Simulation summary

Task: estimate the PBEsol result for HfTi6C2N5 (space group R3m) (-2.4% biaxial strain in the (0001) plane).
Answer: electronic DOS in a window of about ±0.4 eV centered on the Fermi energy 0.316 states/eV per atom, strain energy 20.66 meV atom⁻¹ and average in-plane stress (tensile positive) -14.49 GPa

Q: What does LDA give for HfTi3Si8 (space group C222)?
A: The electronic DOS in a window of about ±0.4 eV centered on the Fermi energy is 0.341 states/eV per atom.

Q: What does rVV10 give for Mo3ReTe8 (space group Pmm2)?
A: The electronic DOS in a window of about ±0.4 eV centered on the Fermi energy is 0.258 states/eV per atom.

Task: estimate the LAK result for Pd3Ni4Ge4Si (space group I4mm) (+2% biaxial strain in the (001) plane).
Answer: electronic DOS in a window of about ±0.4 eV centered on the Fermi energy 0.396 states/eV per atom

Task: estimate the AM05 result for La3Pt3As4 (space group I-43d).
Answer: electronic DOS in a window of about ±0.4 eV centered on the Fermi energy 0.811 states/eV per atom

Task: estimate the PBE+rVV10L result for WMo (space group I41/amd).
Answer: electronic DOS in a window of about ±0.4 eV centered on the Fermi energy 0.570 states/eV per atom

Task: estimate the revTPSS result for TiTaNiAl9 (space group Fmm2).
Answer: electronic DOS in a window of about ±0.4 eV centered on the Fermi energy 0.482 states/eV per atom

Q: What does PW91 give for Ti8CN7 (space group Cmmm) (+3% biaxial strain in the (001) plane)?
A: The electronic DOS in a window of about ±0.4 eV centered on the Fermi energy is 0.429 states/eV per atom.